Simulation summary

Compound; Symmetry; Theory; Remark; Result
AlInGaAsP₂; C222₁; SOGGA; -; E_f -0.29 eV atom⁻¹
ZrIn₂Si (zirconium indium silicide); I4/mmm; HSE; -; average volume per atom 20.0 A^3/atom
ordered Cd₀.₂₅Hg₀.₂₅Zn₀.₅Se; P4̄2m; GGA-PBEsol; -; lowest q = 0 optical phonon frequency ν_opt (minus sign if imaginary) 30.69 1/cm
SrTiF5; C2/c; GGA-PBEsol; without LO-TO splitting; ω_max(Γ) 570 1/cm
Cu₂MnSiSe₄; I4̄2m; SevenNet-0 (machine-learned potential); -; average volume per atom 22.1 A^3/atom
SbCoF₆; R3̄; r²SCAN; doubtful: the run may have ended in a false, metastable or unconverged electronic or spin state; lowest q = 0 optical phonon frequency ν_opt (minus sign if imaginary) -69.00 1/cm
Cs5CuSb2; R-3m; DD-RSH-CAM; -; calculated energy gap 1.78 eV
Fe₃PbSn₂ intermetallic; P6/mmm; WC; not the ground state; average volume per atom 18.3 A^3/atom
NiAgTe (nickel silver telluride); P4/nmm; MACE-MPA-0 (machine-learned potential); -; E_f -0.04 eV atom⁻¹
Cs₂K₂OI₂; I4/mmm; GGA-PBEsol; -; static relative permittivity 7.0
SnGe₂N₄; Imma; r²SCAN; -; longest N–X distance (X = first-shell neighbor) 2.138 Å
SrSn₂Te₃ (strontium tin telluride); P3̄m1; rev-vdW-DF2; -; conduction-band effective mass 0.17 m0
CaHfO₃ (calcium hafnium oxide); R3c; PBEsol0; -; lowest q = 0 optical phonon frequency ν_opt (minus sign if imaginary) 165.2 1/cm
MgNb₂Ti intermetallic; P4/mmm; LAK; -; E_f 0.11 eV atom⁻¹
ordered Sn₀.₇₅Ge₀.₂₅Se; Cm; HSE; -; calculated direct gap Eg,dir 1.475 eV
D022 VAl3; I4/mmm; DFT-LDA; -; average volume per atom 14.1 A^3/atom
Cd₅ZnSe₄Te₂; P3m1; Stillinger-Weber (force field); -; average volume per atom 28.7 A^3/atom
InAlS₃ (indium aluminum sulfide); C2/m; PET-MAD-S 1.6+D3(BJ) (machine-learned potential); -; E_f -1.00 eV atom⁻¹
CaSc₂Pd₃ intermetallic; P4/mmm; HSE; -; lowest q = 0 optical phonon frequency ν_opt (minus sign if imaginary) 59.40 1/cm
Sn₃S₅Se; P3m1; HSE06+D3(BJ); -; E_f -0.28 eV atom⁻¹
B6Sb5P; P31m; HSE; -; conduction-band effective mass 0.29 m0
KScPo₂; P6₃/mmc; vdW-DF-C09; -; average volume per atom 33.8 A^3/atom
Nb₂CrMn intermetallic; Fm3̄m; HSE; -; average volume per atom 14.3 A^3/atom
ScCu₅ intermetallic; F4̄3m; r²SCAN; without LO-TO splitting; ω_max(Γ) 352 1/cm